trigonal ordered Hf₀.₅Zr₁.₅N (space group No. 164)
functional: DFT (r2SCAN)
average Hf Bader charge: 0.48 e
average Zr Bader charge: 1.16 e
average N Bader charge: -1.95 e

Ti2WO6 (space group C2/m)
functional: r²SCAN+U
elastic stiffness C46: 29.5 GPa